When Si–vacancy complex (vacancy on an adjacent fourfold site) in 5 nm of HfO2 atop 3.2 nm of SiO2 is calculated with HSE06 defect levels and relaxation energies in a Poisson and trap-rate device model, the memory window is 4.33 V, the common logarithm of the retention lifetime in seconds is 8.34 and the log₁₀(t_erase/s) is 0.356.